First-principles data

Task: estimate the PBE+D3(BJ) result for WMoSe4 (P-6m2) (lattice fixed to that of WMoS4) (remark: doubtful).
Answer: orientationally averaged electronic relative permittivity ε_r,∞ 16.05 and orientationally averaged refractive index in the long-wavelength limit 4.007

Q: What does DFT-PBEsol give for CsCuO (Cmcm) (remark: doubtful)?
A: The orientationally averaged electronic relative permittivity ε_r,∞ is 4.245 and the orientationally averaged refractive index in the long-wavelength limit is 2.060.